{"compound": "V4Pt5Au", "space_group": "P4/mmm", "system": "(110) face, 3.8 Å film", "method": "HSE06", "remark": "doubtful: it includes the strain energy of another functional's geometry", "surface energy [J/m²]": 2.4}
{"compound": "V11Co", "space_group": "Immm", "method": "r²SCAN+rVV10", "theoretical band gap [eV]": 0.0}
{"compound": "RhNiSi2", "space_group": "P4mm", "method": "HSE06", "density of states within about 0.4 eV of the Fermi level [states/eV per atom]": 0.254}
{"compound": "AuNbS3", "space_group": "P21/m", "system": "2D sheet, 2 layers", "method": "r²SCAN+rVV10", "ionization potential [eV]": 5.8}